Simulation summary

zirconium digermanide (I4/mmm) | DFT (LDA) (remark: doubtful: it includes the strain energy of another functional's geometry) | relative energy vs. the P6222 polymorph: 204.4 meV atom⁻¹
TiPtSe$_2$Te$_2$ (P3m1) | HSE06+D3(BJ) (remark: doubtful: it includes the strain energy of another functional's geometry) | formation enthalpy: -0.7 eV/atom
In$_3$ScO$_6$ (R$\bar{3}$) | DFT-r2SCAN | formation enthalpy: -2.3 eV/atom
Cd$_5$HgS$_3$TeSe$_2$ (Cm), biaxially strained by -0.8% in the (001) plane | Stillinger-Weber (force field) | E$_{strain}$: 1.126 meV atom⁻¹ | mean in-plane stress (negative in compression): -0.835 GPa
ZrFe$_6$Ge$_4$Si$_2$ (P6/mmm) | DFT-HSE06 (remark: doubtful: this method may have relaxed the cell to another structure than the given one) | formation enthalpy: -0.2 eV/atom
ordered Ta$_{0.5}$Nb$_{0.5}$Cr$_2$Mo (P$\bar{4}$m2) | OFR2 | DOS within ~0.2 eV of E$_F$: 0.567 states/eV per atom
Ba$_2$CaB$_2$O$_6$ (R$\bar{3}$m) | GW (G0W0@PBE) | calculated electronic band gap: 6.2 eV
InBiS$_2$ (R$\bar{3}$m), biaxially strained by +2.4% in the (0001) plane | optPBE-vdW | atomic volume: 28 Å^3/atom